compound & space group & case & theory & remark & result \\
\hline
In3 Rh2 Sc3 & P$\bar{6}$2m & point defect Ir$_{\mathrm{Rh}}$, 1 in every 6 substituted & r2SCAN meta-GGA & - & lattice parameter a 7.464 Å; unit-cell parameter c 3.267 Å; average of the 11 shortest interatomic distances from the doping site 2.898 Å; ΔV$_{atom}$/V$_{atom}$ 0.033 % \\
Cd1 Te2 Zn1 & P$\bar{4}$m2 & neutral point defect O$_{\mathrm{i}}$, 32-atom supercell, referenced to the pure elements & GGA-PBEsol & doubtful: it includes the strain energy of another functional's geometry & E$_{form}$ -0.36 eV \\
Ge1 K1 Rb1 Zn1 & Amm2 & neutral point defect V$_{\mathrm{Ge}}$ (site 1 of 2), 32-atom supercell, referenced to the pure elements & GGA-PBEsol & - & E$_{form}$ 1.84 eV \\
Ba5 Nb3 O15 Ta1 & P3m1 & - & MACE-MPA-0 (machine-learned potential) & - & ΔH$_f$ -3.05 eV per atom \\
Au6 Sr2 Zn3 & R$\bar{3}$c & neutral point defect V$_{\mathrm{Zn}}$, 44-atom supercell, referenced to the pure elements & GGA-PBEsol & - & E$_{form}$ 1.05 eV \\
In4 O8 Sn1 & C2/m & neutral point defect V$_{\mathrm{In}}$ (4-fold site), 26-atom supercell, referenced to the pure elements & SevenNet-l3i5 (machine-learned potential) & - & E$_{form}$ 8.20 eV \\
Al2 Co3 Mg1 & - & film, in (110) orientation,, ca. 8 Å thick, outermost aluminum exchanged for thallium & HSE06 hybrid DFT & doubtful & work function Φ 4.04 eV \\
Bi1 K2 Mg4 Rb2 Sb3 & I4mm & - & r²SCAN+rVV10 & doubtful & m$_h$* (harmonic average over directions) 0.509 m0 \\
Cr1 P4 & - & film, in (001) orientation,, ca. 11 Å thick, outermost phosphorus exchanged for arsenic & r2SCAN meta-GGA & doubtful & work function Φ 4.90 eV \\
Hf1 O4 W1 & I4$_1$md & (110) slab, thickness t = 4.8 Å & r2SCAN meta-GGA & - & IP 4.51 eV \\
Hf1 S2 Sn1 Te2 & P$\bar{3}$m1 & - & rVV10 & doubtful & DOS within ~0.4 eV of E$_F$ 0.253 states/eV per atom \\
C1 Lu3 Tl1 & Pm$\bar{3}$m & point defect Sr$_{\mathrm{Lu}}$, 1 in every 24 substituted & optB88-vdW & doubtful: it includes the strain energy of another functional's geometry & substitutional energy 1.52 eV \\